First-principles data

## LiI (Fm-3m)
HSE06@PBE results
theoretical smallest direct gap: 5.428 eV
observed: band gap 6.1 eV (rock salt, mostly low-temperature values)

## zinc-blende AlP (F-43m), (110) surface, 7.8 Å film
HSE06@PBE results
theoretical smallest direct gap: 2.580 eV
observed: bulk AlP (F-43m): smallest direct gap 3.62 eV